Calculations on one impact of a neutral 25 eV F atom on clean m-HfO2(-111) (along the surface normal, aiming point 0.1 Å from the uppermost Hf atom, trajectory missing O at the top by 1.69 Å and Hf 0.9 Å below the top by 0.10 Å, 0 K slab) with r2SCAN molecular dynamics (remark: not checked against measurements; the pseudopotentials make the closest collision's repulsion too high; the total energy wasn't well conserved; one trajectory, not a mean) yield a kinetic energy E_k of F after scattering from the surface of 14.72 eV and a fraction of incident energy retained by the reflected F of 58.9 %.